Calculated properties

crystal	symmetry	system	theory	adsorption energy of O by RPBE [eV]	adsorption energy of CO by RPBE [eV]	adsorption energy of O less that of CO by RPBE [eV]
NaLiRh5Au5In20	Cm	(100) surface	RPBE	0.24	-1.34	1.58